Simulation summary

compound, symmetry, system, functional, remark, result
amorphous InGaZnO4, -, "In atom (bonded to 6 O; 3.02 Å from the defect) at interstitial H (charge -1; as a hydroxyl; nearest metals In at 2.4 Å, Zn at 2.5 Å, Ga at 2.6 Å, Zn at 2.9 Å and In at 3.0 Å)", LAK on r²SCAN geometries, "such values missed their lab check, which had only other elements; a learned potential made the glass; the structure isn't a minimum in HSE06; it may ionize in a larger cell; metals trap two of the electrons, and in HSE06 such forms are almost never as stable as charge +1", quadrupole coupling C_Q of ¹¹⁵In -266 MHz
w-GaN with Be at 18.8% of the metal sites and charge-balancing vacancies at 6.25% of the N sites, -, "cell relaxed to zero stress, single Ga39Be9N45 SQS, all units switched together via the layered hexagonal phase", r²SCAN+rVV10, not checked against measurements, "switching barrier 406.8 meV per formula unit; energy of the reversed state relative to the start, with the dopants left in place 27.2 meV per formula unit; spontaneous polarization (half the charge switched along c) 125.6 μC/cm²"
Mn substituting for one Ir atom at a depth of 1.8 Å in Ir(100), -, -, RPBE on rescaled rev-vdW-DF2 geometries, "the same calculation in rev-vdW-DF2 missed its lab check on pure metals; the real surface reconstructs, unlike this one", "substitution energy (Mn taken from a free Mn atom, Ir returned to solid Ir) -4.03 eV; segregation energy (from the like site 3.8 Å deep, negative if this site is favored) -0.22 eV"
gas-phase reaction Ru(C4H6)(CO)3 → Ru(CO)3 + butadiene, -, C4H6: butadiene, a collision-limit estimate on ωB97M-V//PBE0-D3(BJ), not checked against measurements, log10 of an upper bound on the high-pressure rate constant in s⁻¹ (200 °C) -9.7; log10 of an upper bound on the high-pressure rate constant in s⁻¹ (300 °C) -4.4; log10 of an upper bound on the high-pressure rate constant in s⁻¹ (400 °C) -0.7
zirconium phosphide (ZrP2), "Pnma, No. 62", -, r²SCAN+rVV10//rev-vdW-DF2, not checked against measurements, harmonic enthalpy of formation at 298 K (from solid Zr and black phosphorus) -1.122 eV/atom
Si(111):H (1 H per top Si), -, "etch step (*Si)SiI3 → *SiI + SiI2(g) (SiI2 leaving), simulation box with 1.15 nm² in-plane area", r²SCAN+rVV10, "its k-points omit Γ, so the gap may be too wide", "lowest unoccupied level of the slab (after the step, with any gaseous product gone, relative to vacuum) -3.79 eV"
corundum (Al2O3), -, "Cu(Al) center, charge +1, spin 1/2, about C1 symmetry, nucleus: O with 3 Al at 1.85 to 1.97 Å and 1 Cu at 1.94 Å, 1.94 Å from the atom with the most spin", r²SCAN on HSE06 geometries, in a test radical the isotropic part was over 25% off the all-electron value, isotropic ¹⁷O hyperfine coupling a -49.2 MHz; axial ¹⁷O hyperfine coupling b (A∥ = a + 2b) -26.4 MHz
SiF2* → SiF* + F* step on ruthenium/silicon-terminated CsCl-type RuSi(110), -, -, harmonic transition-state theory on rev-vdW-DF2, "this method missed its lab check on barriers; no saddle, and the path may rise further", "log10 of the forward rate constant in s⁻¹ (200 °C) 3.5; log10 of the forward rate constant in s⁻¹ (300 °C) 5.1; log10 of the forward rate constant in s⁻¹ (400 °C) 6.2; log10 of the backward rate constant in s⁻¹ (300 °C, per site at unit coverages) 11.7; log10 of the reaction probability per collision from the gas (300 °C) 0.0"
β-Si3N4, "P63/m, No. 176", "Ag(i) center, net magnetization 1 μB (q = -2), 0 μB (q = -3)", r2SCAN meta-GGA, one charge is never the lowest (negative U); such values missed their lab check, emission width at 0 K (hole capture at charge -3) 0.57 eV
In2O3 in the amorphous phase, -, "In atom (bonded to 5 O; to 6 O without the defect; 3.51 Å from the defect) at an O vacancy holding one H (charge +1; as H on metal; the missing O was bonded to 4 In; nearest metals In at 1.8 Å, In at 2.6 Å, In at 2.6 Å, In at 3.6 Å and In at 3.6 Å)", r2SCAN meta-GGA, "not checked against measurements; a learned potential made the glass; includes a lasting rearrangement of the glass; without the cell's charged background, about 0.2 eV higher per unit of positive charge; with the core hole its sign may differ", initial-state In 1s binding-energy shift (relative to its element's mean in the defect-free film) -0.08 eV; initial-state In 1s binding-energy shift (relative to the same atom without the defect) -0.23 eV
adsorbate-free Cu(111), -, "band of the antisymmetric C-H stretch of CH3 bonded to C (the higher in wavenumber of 2 such; one mode per cell) at the reacting site after the step EtSH → SEt* + H* (EtSH dissociates at a bond to H), computational cell 0.9 nm² in area", rev-vdW-DF2, the product may have lower forms, mean length of the stretching bonds 1.102 Å
"surface of dried amorphous SiO2, with exposed Si atoms under strain and 1.4 free OH per square nanometre", -, "surface Si atom (bonded to 3 O, and to F of the adsorbate; 0.9 Å below the adsorbate-free surface's top heavy atom) beside reacted NF3 (split into FNO (with O from the slab, with no bond to the surface) and 2 × F (on Si)), at a coverage of 0.69/nm²", r²SCAN on r²SCAN+rVV10 geometries, "one small patch, and a learned potential made the glass; the surface is metastable, as it has a lower form; other products may be lower", "Bader charge of Si (ground state) 3.23 e; Bader charge of Si (with the core hole, counting its charge) 3.49 e"
gas-phase reaction PF2 → PF + F, -, -, PBE0-D3(BJ), -, bond dissociation enthalpy at 298 K 488.7 kJ/mol; reaction entropy at 298 K and 1 bar 121 J/(mol K)
the gas-phase reaction HfCpCl3 + SiH(NH2)3 → HfHCpCl2 + SiCl(NH2)3, -, second reactant: a molecular model of a hydride on nitride; surface modeled: silicon nitride, ωB97M-V//ωB97X-D3(BJ), "another of the model's groups binds in the highest saddle, which may lie too low", Eckart tunneling factor at the highest transition state (100 °C) 1; Eckart tunneling factor at the highest transition state (200 °C) 1; Eckart tunneling factor at the highest transition state (300 °C) 1; Eckart tunneling factor at the highest transition state (400 °C) 1
α-quartz GeO2, -, "V(Ge) center, charge -1, spin 1/2, about C1 symmetry, nucleus: O with 1 Ge at 1.77 Å, with the most spin", HSE06 hybrid DFT, this charge is never the stable one, isotropic ¹⁷O hyperfine coupling a -35.9 MHz; axial ¹⁷O hyperfine coupling b (A∥ = a + 2b) -139 MHz; quadrupole coupling eQVzz/h of ¹⁷O -14.8 MHz; field-gradient asymmetry η 0.86; net spin on the atom (in its Voronoi cell) 0.960 electrons; net s spin on the atom (in its PAW sphere) 0.012 electrons
β-Ga2O3, "C2/m, No. 12", "V(O)-V(O) pair, O sites: CN = 3 to Ga, d_avg = 1.91 Å, and CN = 3 to Ga, d_avg = 1.87 Å, M = 1 μB (q = +3), 0 μB (q = +2), metastable at q = +3", DD-r²SCAN, one charge is never the lowest (negative U); the pair isn't bound at some charges; such values missed their lab check, "relaxation energy (charge +3, from the geometry of charge +2) 1.36 eV; Huang Rhys factor (charge +3, from the geometry of charge +2) 59; effective phonon energy (charge +3, along the +3/+2 configuration coordinate) 19 meV; relaxation energy (charge +2, from the geometry of charge +3) 1.70 eV; Huang Rhys factor (charge +2, from the geometry of charge +3) 58; effective phonon energy (charge +2, along the +3/+2 configuration coordinate) 26 meV"